{"compound": "the reaction WOCl4* → WOCl3* + Cl* on Si-terminated tetragonal WSi2(112) precovered with 5.6 I per nm²", "system": "1.24 nm² cell", "method": "rev-vdW-DF2", "remark": "the layer has a lower arrangement that the search missed; the barrier may be too high, as the path starts above the reactants' lowest state; the saddle has no imaginary mode on a rigid slab; the surface itself rearranges; the layer rearranges into a higher form than its reference, and a lower one may exist; may include a further rebuilding of the surface", "tungsten-chlorine distance in the activated complex (bond being broken) [Å]": 2.72, "net Bader charge of the adsorbate at the transition state [e]": -1.18, "ZPE correction to E_a,fwd [eV]": 0.00}